Cl5Rb2Sc (space group P4/mmm, no. 123)
functional: SCAN+rVV10
calculated bandgap: 3.76 eV

BeHgMg2S2Te4Zn2 (space group P1, no. 1)
functional: HSE06
calculated bandgap: 2.06 eV

Ag5CdSr (space group I-4m2, no. 119)
functional: HSE06
calculated bandgap: 0.00 eV

CaCsP (space group P4/nmm, no. 129), pressurized to 2 GPa
functional: MS-PBEl
calculated bandgap: 2.04 eV

ordered Sr0.5Ca0.5AuGa (space group P-3m1, no. 164), uniaxially strained by +1.5% along [1-100]
functional: r2SCAN
calculated bandgap: 0.00 eV

Hf2TiSe3Te3 (space group P3m1), +4.5% uniaxial strain along [11-20], other dimensions held
functional: r2SCAN+D3(BJ)+SOC
calculated bandgap: 0.00 eV

Mg2Al2Te4Se (space group P-3m1), +1% uniaxial strain along [1-100]
functional: HSE06+D3
calculated bandgap: 1.51 eV

Hf2InS (space group R3m, no. 160)
functional: SOGGA11
calculated bandgap: 0.00 eV